Relaxed structures from a DFT study of C on S's site in free-standing monolayer WS2 (2H) under 2% biaxial compression

They can include metastable forms and reference structures, such as a clean host or a free molecule. Learned potentials proposed many of the starting structures, and made any amorphous part.

A slab (CS71W36, charge -2), relaxed in r2SCAN+rVV10:
108
Lattice="18.6395 0 0 -9.3197 16.1423 0 0 0 19" pbc="T T F"
S 0.001 1.793 7.795
S 3.117 1.796 7.979
S 6.219 1.79 8.016
S 9.32 1.792 8.033
S 12.421 1.79 8.017
S 15.523 1.796 7.98
S -1.561 4.491 7.98
S 1.561 4.491 7.98
S 4.67 4.49 8.014
S 7.77 4.483 8.033
S 10.87 4.483 8.033
S 13.97 4.489 8.015
S -3.106 7.181 8.017
S 0 7.181 8.009
S 3.107 7.181 8.017
S 6.215 7.177 8.033
S 9.32 7.174 8.04
S 12.425 7.177 8.033
S -4.659 9.865 8.034
S -1.552 9.868 8.03
S 1.553 9.868 8.03
S 4.659 9.865 8.033
S 7.765 9.862 8.033
S 10.875 9.861 8.033
S 9.32 12.542 8.015
S -6.207 12.551 8.017
S -3.103 12.553 8.03
S 0 12.555 8.034
S 3.104 12.553 8.03
S 6.208 12.552 8.017
S -7.765 15.234 7.98
S -4.655 15.242 8.008
S -1.55 15.243 8.03
S 1.551 15.243 8.03
S 4.655 15.242 8.009
S 7.765 15.234 7.98
W 0.001 0.095 9.532
W -1.471 2.642 9.53
W 1.473 2.643 9.53
W 3.098 0.005 9.569
W 6.208 -0.001 9.604
W 9.32 -0.002 9.616
W 12.432 -0.001 9.605
W 15.543 0.004 9.569
W 4.659 2.693 9.588
W 7.762 2.686 9.614
W 10.878 2.686 9.614
W 13.981 2.693 9.589
W 0 5.371 9.569
W 3.109 5.379 9.588
W 6.212 5.38 9.611
W 9.32 5.378 9.621
W 12.428 5.38 9.612
W 15.531 5.379 9.589
W -4.654 8.069 9.615
W -1.55 8.067 9.605
W 1.551 8.067 9.605
W 4.654 8.069 9.614
W 7.765 8.072 9.621
W 10.876 8.072 9.621
W -6.212 10.767 9.615
W -3.105 10.762 9.617
W 0 10.761 9.617
W 3.106 10.762 9.617
W 6.213 10.768 9.614
W 9.32 10.762 9.612
W 7.77 13.449 9.589
W 10.87 13.449 9.588
W -4.662 13.456 9.605
W -1.554 13.452 9.617
W 1.554 13.452 9.617
W 4.663 13.456 9.605
C 0 1.794 10.614
S 3.049 1.805 11.146
S 15.592 1.805 11.146
S -1.534 4.427 11.145
S 1.535 4.427 11.146
S -7.806 15.289 11.145
S 7.807 15.288 11.146
S 6.192 1.792 11.19
S 9.32 1.793 11.199
S 12.447 1.792 11.191
S 4.646 4.475 11.178
S 7.761 4.48 11.201
S 10.879 4.48 11.201
S 13.994 4.475 11.179
S 0 7.144 11.178
S -3.095 7.157 11.192
S 3.096 7.156 11.191
S 6.207 7.17 11.201
S 9.32 7.174 11.205
S 12.433 7.171 11.202
S -4.66 9.865 11.199
S -1.552 9.856 11.198
S 1.553 9.856 11.198
S 4.66 9.864 11.199
S 7.766 9.871 11.201
S 10.873 9.871 11.202
S -6.222 12.573 11.191
S -3.113 12.56 11.198
S 0 12.555 11.202
S 3.114 12.56 11.198
S 6.223 12.573 11.191
S 9.32 12.571 11.179
S -1.561 15.249 11.197
S 1.561 15.249 11.198
S -4.686 15.26 11.177
S 4.687 15.26 11.178

A slab (CS71W36, charge -2), relaxed in HSE06:
108
Lattice="18.5744 0 0 -9.2872 16.0859 0 0 0 19" pbc="T T F"
S 0 1.787 7.805
S 3.104 1.791 7.985
S 6.196 1.785 8.02
S 9.287 1.786 8.035
S 12.379 1.784 8.02
S 15.47 1.79 7.985
S -1.554 4.474 7.985
S 1.555 4.474 7.985
S 4.654 4.474 8.017
S 7.743 4.468 8.034
S 10.832 4.468 8.034
S 13.921 4.474 8.017
S 9.287 7.149 8.04
S -3.095 7.154 8.02
S 0 7.154 8.013
S 3.096 7.155 8.02
S 6.193 7.152 8.034
S 12.382 7.152 8.034
S -4.642 9.831 8.035
S -1.547 9.833 8.032
S 1.548 9.833 8.032
S 4.643 9.831 8.035
S 7.737 9.828 8.034
S 10.837 9.827 8.034
S -6.187 12.508 8.02
S -3.093 12.51 8.032
S 0 12.511 8.035
S 3.093 12.51 8.032
S 6.187 12.509 8.02
S 9.287 12.499 8.017
S -7.738 15.183 7.985
S -4.639 15.19 8.012
S -1.546 15.19 8.032
S 1.546 15.191 8.032
S 4.639 15.19 8.013
S 7.738 15.183 7.985
W 0.001 0.093 9.532
W -1.468 2.634 9.53
W 1.466 2.634 9.532
W 3.087 0.005 9.569
W 6.186 0 9.603
W 9.287 -0.001 9.613
W 12.388 0 9.603
W 15.488 0.005 9.57
W 4.643 2.686 9.587
W 7.735 2.677 9.611
W 10.84 2.677 9.611
W 13.932 2.685 9.587
W 0 5.352 9.57
W 3.1 5.36 9.587
W 6.191 5.362 9.608
W 9.288 5.36 9.617
W 12.384 5.362 9.608
W 15.476 5.359 9.587
W -4.638 8.041 9.611
W -1.545 8.038 9.603
W 1.545 8.038 9.603
W 4.639 8.041 9.611
W 7.738 8.044 9.617
W 10.837 8.044 9.617
W -6.191 10.729 9.611
W -3.095 10.724 9.613
W 0 10.723 9.613
W 3.095 10.724 9.613
W 6.191 10.729 9.611
W 9.287 10.724 9.608
W -4.646 13.409 9.603
W -1.548 13.405 9.613
W 1.549 13.405 9.614
W 4.646 13.409 9.603
W 7.744 13.402 9.587
W 10.831 13.402 9.587
C -0.001 1.788 10.614
S 3.038 1.8 11.142
S 15.536 1.8 11.142
S -1.53 4.412 11.141
S 1.531 4.412 11.141
S -7.779 15.235 11.141
S 7.78 15.235 11.141
S 6.171 1.787 11.183
S 9.287 1.787 11.191
S 12.403 1.787 11.184
S 4.631 4.461 11.172
S 7.735 4.465 11.192
S 10.841 4.465 11.192
S 13.944 4.46 11.172
S -3.085 7.131 11.183
S 0 7.119 11.171
S 3.086 7.132 11.183
S 6.186 7.146 11.192
S 9.288 7.149 11.195
S 12.389 7.146 11.192
S -4.643 9.83 11.19
S -1.547 9.822 11.19
S 1.547 9.822 11.19
S 4.644 9.83 11.191
S 7.739 9.836 11.192
S 10.835 9.836 11.192
S -6.201 12.528 11.183
S -3.102 12.516 11.19
S 0 12.511 11.193
S 3.103 12.516 11.19
S 6.202 12.529 11.184
S 9.287 12.526 11.172
S -4.669 15.207 11.171
S -1.556 15.196 11.19
S 1.555 15.196 11.19
S 4.669 15.207 11.172

A slab (CS71W36, charge +1, net moment 1 μB), relaxed in HSE06:
108
Lattice="18.5744 0 0 -9.2872 16.0859 0 0 0 19" pbc="T T F"
S -0.002 1.787 7.816
S 3.137 1.779 7.929
S 15.441 1.774 7.937
S -1.558 4.514 7.93
S 1.561 4.506 7.931
S -7.705 15.159 7.928
S 7.711 15.167 7.938
S 6.212 1.786 7.992
S 9.286 1.788 8.01
S 12.365 1.788 7.995
S 4.654 4.475 7.989
S 7.745 4.473 8.014
S 10.831 4.47 8.014
S 13.918 4.473 7.987
S 9.285 7.148 8.022
S -3.103 7.166 7.992
S 0 7.181 7.972
S 3.106 7.167 7.993
S 6.198 7.151 8.014
S 12.377 7.154 8.012
S -4.646 9.829 8.008
S -1.548 9.843 8.001
S 1.551 9.839 8.003
S 4.643 9.829 8.011
S 7.739 9.826 8.015
S 10.835 9.822 8.012
S -6.18 12.496 7.991
S -3.085 12.504 8
S -0.001 12.511 8.007
S 3.089 12.507 8.005
S 6.183 12.494 7.995
S 9.285 12.498 7.987
S -4.617 15.176 7.972
S -1.537 15.19 8.002
S 1.54 15.187 8.004
S 4.613 15.175 7.974
W 0.012 0.006 9.466
W -1.54 2.686 9.468
W 1.542 2.674 9.462
W -3.09 5.362 9.55
W 0.001 5.372 9.523
W -7.735 13.409 9.55
W -6.185 16.083 9.521
W 6.176 16.076 9.529
W 9.289 0 9.59
W 12.381 0 9.574
W 4.642 2.671 9.551
W 7.739 2.682 9.59
W 10.833 2.679 9.591
W 13.936 2.673 9.553
W 3.085 5.365 9.552
W 6.188 5.359 9.588
W 9.289 5.362 9.601
W 12.386 5.363 9.587
W -4.642 8.043 9.588
W -1.547 8.05 9.571
W 1.548 8.045 9.572
W 4.645 8.043 9.591
W 7.739 8.044 9.601
W 10.833 8.041 9.6
W -6.191 10.725 9.588
W -3.097 10.723 9.587
W 0.002 10.725 9.587
W 3.096 10.725 9.59
W 6.189 10.723 9.591
W 9.29 10.726 9.587
W -4.637 13.402 9.57
W -1.547 13.406 9.587
W 1.545 13.403 9.589
W 4.644 13.403 9.575
W 7.734 13.414 9.554
W -3.093 16.084 9.571
C -0.012 1.784 10.381
S 3.048 1.781 11.093
S 15.528 1.779 11.095
S -1.518 4.439 11.095
S 1.517 4.427 11.092
S 4.619 4.454 11.143
S 13.952 4.456 11.144
S -0.002 7.133 11.137
S 9.288 12.536 11.144
S -7.75 15.232 11.095
S -4.66 15.2 11.136
S 4.653 15.198 11.144
S 7.759 15.24 11.094
S 6.175 1.783 11.153
S 9.285 1.786 11.173
S 12.4 1.787 11.155
S 7.732 4.466 11.176
S 10.844 4.464 11.175
S -3.084 7.136 11.151
S 3.085 7.137 11.154
S 6.186 7.143 11.176
S 9.286 7.149 11.184
S 12.39 7.147 11.174
S -4.644 9.83 11.171
S -1.546 9.826 11.165
S 1.547 9.823 11.166
S 4.641 9.83 11.174
S 7.741 9.84 11.175
S 10.836 9.837 11.174
S -6.196 12.528 11.151
S -3.099 12.514 11.165
S -0.002 12.51 11.171
S 3.101 12.516 11.167
S 6.2 12.525 11.156
S -1.554 15.195 11.166
S 1.554 15.193 11.167

A slab (CS71W36), relaxed in rev-vdW-DF2:
108
Lattice="18.6587 0 0 -9.3293 16.1589 0 0 0 19" pbc="T T F"
S 0 1.795 7.805
S 3.143 1.784 7.932
S 15.515 1.784 7.932
S -1.562 4.523 7.932
S 1.562 4.523 7.932
S -7.748 15.237 7.932
S 7.748 15.237 7.932
S 6.235 1.794 7.979
S 9.329 1.797 7.993
S 12.424 1.794 7.979
S 4.67 4.492 7.977
S 7.777 4.491 7.995
S 10.881 4.491 7.995
S 13.988 4.492 7.977
S -3.116 7.196 7.979
S 0 7.209 7.962
S 3.116 7.196 7.979
S 6.223 7.183 7.995
S 9.329 7.182 8
S 12.436 7.183 7.995
S -4.666 9.874 7.993
S -1.556 9.883 7.985
S 1.556 9.883 7.985
S 4.666 9.874 7.992
S 7.775 9.872 7.995
S 10.884 9.872 7.995
S -6.21 12.556 7.98
S -3.103 12.563 7.986
S 0 12.568 7.988
S 3.103 12.563 7.985
S 6.21 12.556 7.979
S 9.329 12.562 7.977
S -4.641 15.247 7.962
S 4.641 15.247 7.962
S -1.547 15.258 7.986
S 1.547 15.258 7.985
W 0 0.019 9.488
W -1.539 2.684 9.488
W 1.539 2.684 9.488
W 0 5.398 9.537
W -6.21 16.153 9.537
W 6.21 16.153 9.537
W 9.329 -0.001 9.588
W 4.663 2.684 9.56
W 7.774 2.692 9.59
W 10.885 2.692 9.59
W 13.996 2.684 9.56
W -3.101 5.389 9.56
W 3.101 5.389 9.56
W 6.216 5.384 9.588
W 9.329 5.386 9.597
W 12.443 5.384 9.588
W -4.664 8.079 9.59
W -1.554 8.084 9.576
W 1.554 8.084 9.576
W 4.664 8.079 9.59
W 7.774 8.08 9.597
W 10.885 8.08 9.597
W -6.219 10.774 9.59
W -3.109 10.773 9.588
W 0 10.774 9.587
W 3.109 10.773 9.588
W 6.219 10.774 9.59
W 9.329 10.777 9.588
W -7.768 13.472 9.56
W -4.661 13.464 9.576
W -1.554 13.465 9.587
W 1.554 13.465 9.587
W 4.661 13.464 9.576
W 7.768 13.472 9.56
W -3.106 16.156 9.576
W 3.106 16.156 9.576
C 0 1.795 10.431
S 3.066 1.787 11.125
S 15.592 1.787 11.125
S -1.526 4.455 11.125
S 1.526 4.455 11.124
S -7.789 15.303 11.125
S 7.789 15.303 11.125
S 6.206 1.792 11.175
S 9.329 1.794 11.188
S 12.453 1.792 11.175
S 4.644 4.477 11.167
S 7.768 4.486 11.19
S 10.891 4.486 11.19
S 14.015 4.477 11.166
S -3.1 7.172 11.175
S 0 7.171 11.164
S 3.1 7.172 11.175
S 6.214 7.178 11.19
S 9.329 7.182 11.195
S 12.445 7.178 11.19
S -4.664 9.875 11.188
S -1.554 9.871 11.184
S 1.554 9.871 11.184
S 4.664 9.875 11.188
S 7.775 9.882 11.19
S 10.883 9.882 11.19
S -6.223 12.581 11.175
S -3.112 12.571 11.184
S 0 12.568 11.186
S 3.112 12.571 11.184
S 6.223 12.581 11.175
S 9.329 12.592 11.167
S -4.674 15.266 11.164
S -1.558 15.262 11.184
S 1.559 15.262 11.184
S 4.674 15.267 11.164

A slab (CS71W36, charge -1, net moment 1 μB), relaxed in rev-vdW-DF2:
108
Lattice="18.6587 0 0 -9.3293 16.1589 0 0 0 19" pbc="T T F"
S 0.001 1.795 7.8
S 3.132 1.79 7.937
S 15.527 1.79 7.938
S -1.561 4.511 7.938
S 1.561 4.511 7.938
S -7.759 15.245 7.938
S 7.758 15.244 7.938
S 6.229 1.794 7.984
S 9.329 1.796 8
S 12.43 1.794 7.985
S 4.671 4.493 7.981
S 7.777 4.489 8.001
S 10.882 4.489 8.001
S 13.987 4.492 7.982
S -3.113 7.19 7.985
S 0 7.2 7.97
S 3.113 7.191 7.985
S 6.221 7.184 8.001
S 9.329 7.182 8.007
S 12.437 7.184 8.001
S -4.665 9.874 8
S -1.555 9.881 7.994
S 1.556 9.881 7.994
S 4.665 9.875 8
S 7.774 9.872 8.001
S 10.885 9.872 8.001
S -6.213 12.56 7.985
S -3.105 12.564 7.993
S 0 12.568 7.997
S 3.105 12.565 7.994
S 6.214 12.561 7.985
S 9.329 12.56 7.981
S -4.649 15.252 7.969
S -1.55 15.259 7.993
S 1.549 15.259 7.994
S 4.649 15.252 7.97
W 0 0.049 9.497
W 3.111 0 9.543
W 15.548 0 9.543
W -1.512 2.668 9.496
W 1.512 2.669 9.497
W 0 5.387 9.544
W 6.218 -0.001 9.582
W 9.329 -0.001 9.595
W 12.44 -0.001 9.583
W 4.659 2.688 9.566
W 7.771 2.691 9.595
W 10.888 2.691 9.595
W 14 2.689 9.567
W -3.103 5.383 9.567
W 3.103 5.384 9.566
W 6.216 5.384 9.593
W 9.329 5.384 9.602
W 12.443 5.384 9.593
W -4.661 8.078 9.595
W -1.553 8.079 9.583
W 1.553 8.079 9.583
W 4.661 8.078 9.595
W 7.773 8.08 9.603
W 10.886 8.08 9.603
W -6.219 10.777 9.595
W -3.109 10.773 9.595
W 0 10.773 9.594
W 3.109 10.773 9.595
W 6.219 10.777 9.595
W 9.329 10.777 9.593
W -7.773 13.473 9.566
W -4.664 13.467 9.582
W -1.555 13.466 9.594
W 1.555 13.466 9.594
W 4.665 13.468 9.583
W 7.773 13.473 9.567
C 0 1.795 10.545
S 3.053 1.796 11.133
S 15.606 1.796 11.134
S -1.527 4.439 11.134
S 1.527 4.439 11.133
S -7.803 15.311 11.132
S 7.804 15.31 11.133
S 6.199 1.793 11.181
S 9.329 1.795 11.193
S 12.459 1.794 11.182
S 4.644 4.477 11.172
S 7.767 4.485 11.195
S 10.891 4.485 11.195
S 14.015 4.477 11.172
S -3.098 7.165 11.182
S 0 7.16 11.169
S 3.098 7.165 11.182
S 6.213 7.177 11.195
S 9.329 7.182 11.2
S 12.446 7.178 11.195
S -4.664 9.875 11.193
S -1.554 9.868 11.19
S 1.554 9.869 11.19
S 4.664 9.876 11.193
S 7.775 9.883 11.195
S 10.884 9.883 11.195
S -6.228 12.586 11.181
S -3.115 12.572 11.189
S 0 12.568 11.193
S 3.115 12.573 11.19
S 6.228 12.586 11.182
S 9.33 12.592 11.172
S -4.684 15.272 11.168
S -1.562 15.263 11.189
S 1.561 15.264 11.19
S 4.684 15.272 11.169

A slab (CS71W36, charge -2), relaxed in rev-vdW-DF2:
108
Lattice="18.6587 0 0 -9.3293 16.1589 0 0 0 19" pbc="T T F"
S 0.001 1.795 7.788
S 3.119 1.797 7.965
S 6.224 1.791 7.999
S 9.329 1.794 8.015
S 12.434 1.792 8
S 15.54 1.797 7.965
S -1.562 4.496 7.966
S 1.562 4.495 7.966
S 4.673 4.493 7.998
S 7.777 4.488 8.014
S 10.882 4.488 8.015
S 13.986 4.493 7.999
S -3.109 7.188 8
S 0 7.187 7.992
S 3.109 7.188 8
S 6.22 7.184 8.014
S 9.329 7.182 8.021
S 12.438 7.184 8.015
S -4.664 9.876 8.015
S -1.554 9.878 8.011
S 1.555 9.879 8.011
S 4.663 9.876 8.015
S 7.773 9.873 8.015
S 10.886 9.872 8.015
S -6.214 12.565 7.999
S -3.106 12.566 8.011
S 0 12.568 8.014
S 3.107 12.567 8.011
S 6.214 12.566 7.999
S 9.33 12.557 7.999
S -7.773 15.251 7.966
S -4.66 15.258 7.992
S -1.552 15.259 8.011
S 1.552 15.259 8.011
S 4.66 15.258 7.992
S 7.773 15.251 7.966
W 0 0.091 9.534
W -1.477 2.648 9.531
W 1.478 2.648 9.532
W 3.102 0.004 9.568
W 6.214 -0.001 9.6
W 12.444 -0.001 9.601
W 15.557 0.004 9.568
W 4.664 2.694 9.586
W 7.769 2.689 9.609
W 10.889 2.689 9.609
W 13.995 2.694 9.587
W -3.111 5.386 9.587
W 0 5.378 9.569
W 3.111 5.386 9.587
W 6.218 5.385 9.607
W 9.329 5.384 9.616
W 12.44 5.386 9.608
W -4.659 8.077 9.61
W -1.552 8.076 9.601
W 1.551 8.076 9.601
W 4.659 8.077 9.609
W 7.772 8.08 9.616
W 10.886 8.08 9.616
W -6.219 10.779 9.61
W -3.108 10.773 9.611
W 0 10.773 9.611
W 3.108 10.774 9.611
W 6.219 10.779 9.61
W 9.329 10.773 9.607
W -4.666 13.47 9.601
W -1.555 13.466 9.611
W 1.555 13.466 9.611
W 4.667 13.47 9.601
W 7.776 13.464 9.587
W 10.883 13.464 9.587
W 0 16.157 9.611
C 0 1.796 10.621
S 3.054 1.806 11.159
S 6.2 1.794 11.2
S 9.329 1.795 11.206
S 12.458 1.794 11.201
S 15.605 1.807 11.159
S -1.536 4.434 11.158
S 1.537 4.434 11.159
S 4.65 4.48 11.188
S 7.769 4.485 11.209
S 10.89 4.485 11.21
S 14.008 4.48 11.189
S -3.099 7.166 11.202
S 0 7.154 11.189
S 3.099 7.166 11.201
S 6.214 7.178 11.209
S 9.329 7.181 11.212
S 12.445 7.178 11.21
S -4.664 9.875 11.207
S -1.553 9.868 11.207
S 1.554 9.868 11.206
S 4.664 9.875 11.207
S 7.774 9.881 11.21
S 10.884 9.881 11.21
S -6.228 12.586 11.201
S -3.116 12.573 11.206
S 0 12.568 11.209
S 3.116 12.573 11.206
S 6.228 12.586 11.201
S 9.33 12.584 11.189
S -7.813 15.304 11.158
S -4.69 15.275 11.188
S -1.562 15.264 11.206
S 1.562 15.264 11.206
S 4.69 15.275 11.189
S 7.813 15.303 11.159
